Q: What does r²SCAN+rVV10 give for the band of the scissor of NH2 bonded to Si (3 modes per cell) at the reacting site before the step N-H* + Hf(NMe2)4 → N-Hf(NMe2)3* + HNMe2 on amorphous Si3N4 surface terminated with 4.3 NH2 and 4.3 NH groups per nm² (lateral cell size 1.2 nm²) (remark: such values missed their lab check in r2SCAN+rVV10; one small patch, and a learned potential made the glass)?
A: The harmonic wavenumber of the lowest mode in the band is 1530 1/cm, the harmonic vibrational frequency of the band's highest mode is 1568 1/cm, the harmonic frequency ω seen with the IR field perpendicular to the surface plane is 1552 1/cm and the harmonic frequency for in-plane polarization is 1535 1/cm.

Task: estimate the r²SCAN+rVV10 result for the band of the umbrella of CH3 bonded to Si (2 modes per cell) at the reacting site after the step O-H* + SiMe3(NEt2) → O-SiMe2(NEt2)* + CH4 on amorphous SiO2 with 4.1 OH per nm² (1.5 nm² cell) (remark: such values missed their lab check in r2SCAN+rVV10; one small patch, and a learned potential made the glass; the product may have lower forms).
Answer: harmonic wavenumber of the lowest mode in the band 1274 1/cm, harmonic vibrational frequency of the band's highest mode 1280 1/cm, harmonic frequency ω seen with the IR field perpendicular to the surface plane 1280 1/cm and harmonic frequency for in-plane polarization 1275 1/cm